DFT results

| Compound | Symmetry | Case | Functional | Remark | Result | lab value |
|---|---|---|---|---|---|---|
| BaTeBr | Immm | - | MS2 | doubtful: it includes the strain energy of another functional's geometry | formation energy per atom -1.87 eV atom⁻¹ | - |
| iron palladium | I4₁/amd, No. 141 | (001) biaxial strain, ε = +1% | DFT (PBEsol) | - | V/N 13.3 Å³ per atom | - |
| AlCoSi | P2₁/m, No. 11 | - | r2SCAN meta-GGA | - | formation energy per atom -0.38 eV atom⁻¹ | - |
| Al₂SrTe₂Se₂ | Pnc2, No. 30 | - | r2SCAN meta-GGA | - | V/N 30.6 Å³ per atom | - |
| Al₂BP₂As | I-4m2, No. 119 | uniaxial strain ε = +1% along [100] | DFT (PBEsol) | without LO-TO splitting | highest-frequency Γ mode without LO–TO splitting 625 cm⁻¹ | - |
| scandium orthotantalate | I4₁/amd, No. 141 | - | DFT (PBEsol) | - | CBM effective mass 1.05 m_e | - |
| Pd₂NiFeP₂ | P-4m2, No. 115 | - | HSE06 hybrid DFT | - | theoretical band gap Eg 0.00 eV | - |
| AlSb | F-43m | - | DFT (PBEsol) | - | lattice thermal conductivity at 300 K, averaged over x, y and z 41.29 W/(m·K); mean phonon thermal conductivity κph at 300 K, excluding phonon-isotope scattering 42.22 W/(m·K) | thermal conductivity = 0.57 W/(cm K) (cubic, 300 K) |
| TiB₃N₄ | Pm, No. 6 | - | MGGAC | - | N(E) within ~0.2 eV of EF 0.191 states/eV per atom | - |
| β-gallia | C2/m, No. 12 | - | DFT (PBEsol) | - | elastic Debye temperature θD 533.2 K | Debye temperature = 738 K |
| Rb₂P₃N₃ | Fmmm, No. 69 | - | r²SCAN+D3(BJ) | - | CBM effective mass 0.22 m_e | - |
| Li₂NaRbSe₂ | P4mm, No. 99 | - | DFT (PBEsol) | doubtful | hole effective mass (harmonic mean over directions) 0.901 m_e | - |
| HgNa₂SiS₄ | I-42m, No. 121 | using the Na₂HgSiSe₄ cell parameters | HISS | - | theoretical minimum direct energy gap 2.759 eV | - |
| GaMn₂Si | P4/mmm, No. 123 | using the Mn₂AlSi cell parameters | r2SCAN meta-GGA | doubtful: the cells may be in different spin or electronic states, so their differences needn't come from the stated change; without LO-TO splitting | highest-frequency Γ mode without LO–TO splitting 317 cm⁻¹ | - |
| MnP-type nickel monosilicide | - | (001)-plane biaxial strain: +4.5%, cell clamped out of plane | HSE06 hybrid DFT | - | N(E) within ~0.2 eV of EF 0.203 states/eV per atom; E_strain 58.75 meV/atom; average in-plane normal stress (+ tensile, − compressive) 15.63 GPa | - |
| Hg₄SiGe₃Te₄ | P3m1, No. 156 | (0001)-plane biaxial strain: -2.25%, cell clamped out of plane | r2SCAN meta-GGA | - | N(E) within ~0.4 eV of EF 0.238 states/eV per atom; average in-plane normal stress (+ tensile, − compressive) -1.130 GPa | - |